Computed values

the vanadium arsenide VAs (space group I41md) was studied in GGA-PBEsol, where its compression modulus equals 166 GPa.
the cesium scandium fluoride Cs3ScF6 (space group Fm-3m) (lattice parameters set to Rb3ScF6 values) was studied in HSE06, where its calculated E_g (direct) equals 8.751 eV and its median of the energy distribution of optical transitions equals 15.04 eV.